Computed values

With r²SCAN, we obtain for HfZr₄C₅ [I4/mmm, no. 139] a plasma energy of 3.2 eV, a root mean square Fermi speed of 0.62 ×10⁶ m/s, a states of both spins at Fermi level of 0.13 per eV per atom, an electron phonon coupling lambda of 0.20, a transport electron phonon coupling of 0.22 and a phonon energy below which half of the transport coupling lies of 55 meV.
Calculations on Sr₂ScPd₇P₃ [I4̄m2, no. 119] with r²SCAN yield a plasma energy of 3.1 eV, a root mean square Fermi speed of 0.43 ×10⁶ m/s, a states of both spins at Fermi level of 0.35 per eV per atom, an electron phonon coupling lambda of 0.30, a transport electron phonon coupling of 0.33 and a phonon energy below which half of the transport coupling lies of 14 meV.
With r²SCAN, we obtain for Hf₃In [Pm3̄m, no. 221] a plasma energy of 3.6 eV, a root mean square Fermi speed of 0.39 ×10⁶ m/s, a states of both spins at Fermi level of 0.71 per eV per atom, an electron phonon coupling lambda of 0.38, a transport electron phonon coupling of 0.39 and a phonon energy below which half of the transport coupling lies of 13 meV.
Calculations on ErZn₂ [Imma, no. 74] with r²SCAN yield a plasma energy (a) of 5.0 eV, a plasma energy (b) of 4.2 eV and a plasma energy (c) of 3.8 eV.
With PBEsol + spin-orbit coupling, we obtain for Pt₅AgSi [P4/mmm, no. 123] a plasma energy of 4.7 eV, a root mean square Fermi speed of 0.46 ×10⁶ m/s, a coupling weighted logarithmic mean phonon energy of 11 meV, a coupling weighted root mean square phonon energy of 15 meV, a lambda times mean square phonon energy of 60 meV² and a phonon energy below which half of lambda lies of 11 meV.
With r²SCAN, we obtain for Li₄Ba [P6₃/mmc, no. 194] a plasma energy of 2.7 eV, a root mean square Fermi speed of 0.38 ×10⁶ m/s, a coupling weighted logarithmic mean phonon energy of 12 meV, a coupling weighted root mean square phonon energy of 20 meV, a lambda times mean square phonon energy of 120 meV² and a phonon energy below which half of lambda lies of 17 meV.
With r²SCAN, we obtain for ZnTi₄N₃ [P6₃/mmc, no. 194] a plasma energy of 3.1 eV, a root mean square Fermi speed of 0.28 ×10⁶ m/s, a states of both spins at Fermi level of 0.53 per eV per atom, an electron phonon coupling lambda of 0.73, a transport electron phonon coupling of 0.80 and a phonon energy below which half of the transport coupling lies of 18 meV.
With r²SCAN, we obtain for L12 LaTl₃ a plasma energy of 5.7 eV, a root mean square Fermi speed of 0.80 ×10⁶ m/s, a coupling weighted logarithmic mean phonon energy of 7.0 meV, a coupling weighted root mean square phonon energy of 8.3 meV, a lambda times mean square phonon energy of 41 meV² and a phonon energy below which half of lambda lies of 6.9 meV.